At the DFT (r2SCAN) level, Cu3Au3Ga in P6_3/m, No. 176 shows an elastic constant C11 of 182 GPa, an elastic constant C12 of 142 GPa, an elastic constant C13 of 113 GPa, an elastic constant C33 of 204 GPa and an elastic constant C44 of 20.4 GPa.

According to r2SCAN+U+rVV10, RbTi2Cl6 in C2/m, No. 12 has a net spin moment of 0.33 μ_B/atom.

At the DFT (r2SCAN) level, Ca3Ru2Ga9 in Immm shows a compression modulus of 83 GPa.

At the DFT (r2SCAN) level, SrMgAl4 in P6/mmm shows a reflectance (λ = 450 nm) of 67 %, a reflectance (λ = 550 nm) of 66 %, a reflectance (λ = 633 nm) of 65 % and a reflectance (λ = 650 nm) of 64 %.

At the r2SCAN+rVV10 level, NpOBr4 in I4/m, No. 87 shows a maximum spin moment within an atomic sphere of 1.26 μB.

At the DFT (r2SCAN) level, GdPd2Cd in P6_3/mmc, No. 194 shows a Gd 5d orbital occupancy per atom of 2.1, a band center ε_5d − E_F of occupied Gd states of -2.50 eV, a Gd 4f orbital occupancy per atom of 7.0, a band center ε_4f − E_F of occupied Gd states of -5.50 eV, a Pd 4d orbital occupancy per atom of 9.4 and a band center ε_4d − E_F of occupied Pd states of -3.02 eV.

At the hybrid DFT (HSE06) level, CaHgSn in P63mc shows a calculated band gap of 0.00 eV.

According to DFT (r2SCAN), AcVO4 in I4_1/amd, No. 141 has a principal EFG component V_zz at the O site of 2.07 ×10²¹ V/m², an asymmetry parameter of the electric field gradient at O of 0.25, an O quadrupolar coupling constant C_Q (absolute value) of 1.28 MHz and a highest nuclear quadrupole resonance frequency of oxygen of 0.380 MHz.